When the (1 0 0) surface of Th₄Si₃S (I4/mmm) is calculated with BEEF-vdW, on RPBE's structures, the E_ads(N) from BEEF-vdW is -1.37 eV.